{"formula": "Mn2PCl", "sg": "P3m1, trigonal", "case": "alternating spin-up and spin-down (0001) planes", "xc": "TPSS", "electronic density of states near the Fermi level (within about 0.2 eV) [states/eV per atom]": 0.553, "Fermi-surface average of v_F [10⁵ m/s]": 1.909, "spin polarisation near the Fermi level [%]": -1.86, "max. atomic spin moment m_s [μB]": 3.521}
{"formula": "Cd3MgZn2O6", "sg": "P31m, trigonal", "case": "uniaxial strain ∥ [11-20]: +0.5%", "xc": "PBE0@PBE", "calculated direct gap E_g,dir [eV]": 2.471}